First-principles data

DFT-HSE06 predicts that BaPbTi2O6 (Pmm2) (on the lattice of BaPbZr2O6) has a theoretical electronic band gap of 3.09 eV.
DFT-r2SCAN gives hexagonal Mo3N4Nb (P6_3mc) (at 5 GPa) a theoretical electronic band gap of 0.00 eV.